First-principles data

When RbLiYCl5 (C2/c) is calculated with r2SCAN+rVV10, the shortest Li–Cl bond length is 2.35 Å, the shortest Y–Cl bond length is 2.63 Å and the shortest Rb–Cl bond length is 3.21 Å. When FeIrCl6 (P-31c) is calculated with r2SCAN+U+rVV10, the shortest Ir–Cl bond length is 2.35 Å and the shortest Fe–Cl bond length is 2.40 Å. We ran r2SCAN+U+rVV10 on KAgMnCl4 (P2_1/m) and found that its shortest Mn–Cl bond length is 2.33 Å, its shortest Ag–Cl bond length is 2.56 Å and its shortest K–Cl bond length is 3.08 Å. We ran r2SCAN on KEu(SO4)2 (P-1) and found that its shortest S–O bond length is 1.47 Å, its shortest Eu–O bond length is 2.35 Å and its shortest K–O bond length is 2.65 Å. We ran r2SCAN on Sr3Sn4 (Immm) and found that its first-neighbor distance r(Sn–Sn) is 2.90 Å and its shortest Sr–Sn bond length is 3.42 Å. When CsTl2CeCl6 (P21/c) is calculated with r2SCAN+U, the shortest Ce–Cl bond length is 2.77 Å, the shortest Tl–Cl bond length is 3.13 Å and the shortest Cs–Cl bond length is 3.36 Å. We ran r2SCAN on CaCo2B2N (I4/mmm) and found that its shortest B–N bond length is 1.44 Å, its shortest Co–B bond length is 2.09 Å and its shortest Ca–N bond length is 2.44 Å. We ran r2SCAN on Ba4In2P (I4/mmm) and found that its shortest Ba–P bond length is 3.38 Å and its shortest Ba–In bond length is 3.61 Å. We ran r2SCAN on MgIr5Al4 (P4/mmm) and found that its shortest Ir–Al bond length is 2.53 Å and its shortest Mg–Ir bond length is 2.68 Å. When NaMnMoF6 (P-31c) is calculated with r2SCAN+U, the shortest Mo–F bond length is 2.07 Å, the shortest Mn–F bond length is 2.13 Å and the shortest Na–F bond length is 2.33 Å. We ran r2SCAN on ordered Hf0.5Ti0.5CoCuAl (P-4m2) and found that its shortest Co–Al bond length is 2.56 Å, its shortest Cu–Al bond length is 2.56 Å, its shortest Ti–Co bond length is 2.56 Å, its shortest Ti–Cu bond length is 2.56 Å and its shortest Hf–Cu bond length is 2.65 Å. When TlSrScBr6 (P-31c) is calculated with r2SCAN+rVV10, the shortest Sc–Br bond length is 2.66 Å, the shortest Sr–Br bond length is 3.03 Å and the shortest Tl–Br bond length is 3.26 Å.